substitutional W on the Hf site near the interface of amorphous HfO<sub>2</sub> on monolayer WS<sub>2</sub> (distance to interface 1 = 2.2 Å, in a-HfO<sub>2</sub>, O coordination number 7) was studied in HSE06+D3(BJ) (remark: one site in one model; one charge is only metastable; the defect moves or rebonds away from this site; this method missed its lab check), where its ε(-1/-2) − E<sub>VBM</sub> (monolayer WS<sub>2</sub>) equals 2.86 eV, its E<sub>C</sub> − ε(-1/-2) for monolayer WS<sub>2</sub> equals -0.79 eV, its (-1/-2) charge transition level above the VBM of amorphous HfO<sub>2</sub> equals 4.13 eV and its E<sub>CBM</sub>(a-HfO<sub>2</sub>) − ε(-1/-2) equals 1.42 eV.